tetragonal Cs<sub>2</sub>AuICl<sub>6</sub> (I4/mmm, tetragonal)
functional: r2SCAN+rVV10
E<sub>f</sub>: -1.3 eV/atom

hexagonal LiIrB (P6<sub>3</sub>/mmc, hexagonal)
functional: r2SCAN meta-GGA
bulk elastic modulus: 97 GPa

trigonal CsHg<sub>2</sub>I<sub>5</sub> (P321, trigonal)
functional: r2SCAN+rVV10
ρ<sub>calc</sub>: 5.68 g/cm³
energy above the convex hull of competing phases: 17 meV per atom
atomisation energy per atom: 1.89 eV/atom

RaVHO2 (P4/mmm)
functional: r2SCAN+U+rVV10
atomic volume: 13 A^3/atom